We ran HSE06+D3(BJ) on TaPtS₃Se [P3m1] (remark: doubtful: the cell is unstable against strain in DFT) and found that its elastic constant C44 is 10.34 GPa and its Poisson's ratio (Hill average) is 0.322. When Ti₂MoRu₉ [P3̄m1] is calculated with HSE06 (remark: without LO-TO splitting), the highest zone-center phonon is 229 cm⁻¹. When Ga₂AlP₂As [Cm] is calculated with PET-OMAD-S (machine-learned potential) (remark: without LO-TO splitting), the highest zone-center phonon is 425 cm⁻¹. When CaIr₂SiPb [I4mm] is calculated with PBEsol, the bulk modulus is 103 GPa. We ran r²SCAN on Rb₂Li₂ThO₄ [C2/m] (remark: without LO-TO splitting) and found that its highest zone-center phonon is 569 cm⁻¹. We ran PBEsol on MoO₃ [P6₃] and found that its lowest optical phonon at the zone centre (negative if imaginary) is 154.1 cm⁻¹, its mean electronic relative permittivity is 6.556 and its long-wavelength refractive index (mean over directions) is 2.560. In the lab, MoO3 (Pnma) shows an electronic permittivity of 5.7 and a refractive index of 2.3. When TiZn₂Ga [P4/mmm] is calculated with HSE12s+SOC, the density of states within about 0.2 eV of the Fermi level is 0.304 states/eV per atom and the mean Fermi velocity is 6.451 10⁵ m/s. We ran PBEsol on K₂GeCl₆ [I4/m] (remark: without LO-TO splitting) and found that its highest zone-center phonon is 306 cm⁻¹.